Calculated properties

Calculations on OsO2F4 (space group P61) ((0001)-plane biaxial strain: +1%) with PET-OMAD-S+D3(BJ) (machine-learned potential) (remark: without LO-TO splitting) yield a highest-frequency Γ mode without LO–TO splitting of 1006 cm-1. With r²SCAN, we obtain for Mg4SSe2Te (space group Fmm2) a computed Eg of 3.09 eV. With PBEsol, we obtain for Rb2CaMgSb2 (space group P21/m) a ΔE relative to the P-4m2 configuration of 8.875 meV/atom. With PBEsol, we obtain for C14 TiCr2 (space group P63/mmc) (at 9 GPa) a computed Eg of 0.00 eV.